Simulation summary

DFT (r2SCAN) gives Co2B (dicobalt boride) in No. 62 a density of 8.20 g/cm³. Measurements on Co2B (I4/mcm) find a density of 8100 kg/m³.